{"compound": "missing O atom near the interface of amorphous SiO₂ with amorphous InGaZnO₄", "system": "d_int = 1.6 Å (in a-SiO₂, from interface #1)", "method": "hybrid DFT (HSE06)", "remark": "one site in one model; a metastable level; a nearby site is lower; a lower state of another sort isn't counted; this method missed its lab check", "ε(+1/0) − E_VBM, a-InGaZnO₄ [eV]": 1.32}
{"compound": "O vacancy decorated with H and F near the interface of amorphous Al₂O₃ on amorphous InGaZnO₄", "system": "d_int = 2.4 Å (in a-InGaZnO₄, from interface #1)", "method": "DFT (r2SCAN)", "remark": "one site in one model; one charge is only metastable; the glass itself may hold the carrier; the same calculation in HSE06 missed its lab check", "ε(+2/0) − E_VBM, a-InGaZnO₄ [eV]": 2.34}